Within HSE06, a defect pair of interstitial hydrogen and an yttrium-for-hafnium substitution in ferroelectric orthorhombic HfO2 (charge +1, spin 1/2, about C1 symmetry, nucleus: Hf with 7 O at 2.03 to 2.31 Å, 4.53 Å from the atom with the most spin) (remark: the electron may be partly the host's own) is found to have a Voronoi spin population of the atom of 0.002 electrons, a N_p↑ − N_p↓ in the atom's PAW sphere of 0.001 electrons and a d contribution to the site's PAW-sphere spin magnetisation of -0.001 electrons.

A defect pair of interstitial manganese and gold on a lattice site in Si (charge 0, spin 2, about Cs symmetry, nucleus: Si with 4 Si at 2.35 to 2.42 Å and 1 Mn at 2.77 Å, 2.77 Å from the atom with the most spin) was studied in DD-PBE0 on HSE06 geometries (remark: sensitive to the k-mesh), where its Voronoi spin population of the atom equals 0.032 electrons.

Within DD-PBE0 on HSE06 geometries, Mg on Si's site next to P on Si's site in 4H-SiC (P63mc) (4H polytype, charge 0, spin 1/2, on the quasi-cubic site of Si and the quasi-cubic site of Si, about C1 symmetry, nucleus: Si with 4 C at 1.85 to 1.91 Å, 1.85 Å from the atom with the most spin) is found to have a Voronoi spin population of the atom of 0.004 electrons.

Within HSE06, a defect pair of a nitrogen vacancy and a gallium-for-aluminum substitution in AlN (charge 0, spin 1/2, about C1 symmetry, nucleus: Ga with 3 N at 1.97 to 2.00 Å, part of the defect and with the most spin) is found to have a Voronoi spin population of the atom of 0.266 electrons, a N_s↑ − N_s↓ in the atom's PAW sphere of 0.099 electrons, a N_p↑ − N_p↓ in the atom's PAW sphere of 0.090 electrons and a d contribution to the site's PAW-sphere spin magnetisation of 0.001 electrons.

Cl on O's site next to a vacancy of O in monoclinic ZrO2 (P21/c) (charge 0, spin 1/2, on the O site with 3 Zr at a mean 2.09 Å and the O site with 3 Zr at a mean 2.09 Å, about C1 symmetry, nucleus: Zr with 5 O at 2.11 to 2.34 Å and 1 Cl at 2.42 Å, with the most spin) was studied in HSE06, where its Voronoi spin population of the atom equals 0.495 electrons, its N_s↑ − N_s↓ in the atom's PAW sphere equals 0.039 electrons, its N_p↑ − N_p↓ in the atom's PAW sphere equals 0.001 electrons, its d contribution to the site's PAW-sphere spin magnetisation equals 0.322 electrons and its N_f↑ − N_f↓ in the atom's PAW sphere equals 0.001 electrons.

Within PBEsol on HSE06 geometries, P on Ge's site next to Sb on Si's site in zinc-blende SiGe (F-43m) (an ordered alloy, charge +1, spin 1/2, about C3v symmetry, nucleus: Si with 4 Ge at 2.39 to 2.40 Å, 9.64 Å from the atom with the most spin, mean of 3 alike) is found to have a Voronoi spin population of the atom of 0.006 electrons.

Within HSE06, a defect pair of an yttrium-for-hafnium substitution and a fluorine-for-oxygen substitution in HfZrO4 (Pc) (polar orthorhombic phase, Hf and Zr in alternate (001) planes, charge +1, spin 1/2, on the O site with 2 Hf and 1 Zr at a mean 2.11 Å, about C1 symmetry, nucleus: F with 1 Y at 2.20 Å, 1 Zr at 2.21 Å, 1 Hf at 2.23 Å and 1 O at 2.41 Å, part of the defect, 3.17 Å from the atom with the most spin) (remark: a lower, rearranged state exists) is found to have a Voronoi spin population of the atom of -0.001 electrons.

Within HSE06, Cd on Ga's site next to interstitial H in zinc-blende GaP (F-43m) (charge -1, spin 1/2, about C3v symmetry, nucleus: P with 3 Ga at 2.32 to 2.33 Å and 1 Cd at 2.50 Å, 5.6 Å from the atom with the most spin, mean of 3 alike) (remark: this charge is never the stable one) is found to have a Voronoi spin population of the atom of 0.020 electrons, a N_s↑ − N_s↓ in the atom's PAW sphere of 0.002 electrons, a N_p↑ − N_p↓ in the atom's PAW sphere of 0.006 electrons and a d contribution to the site's PAW-sphere spin magnetisation of 0.001 electrons.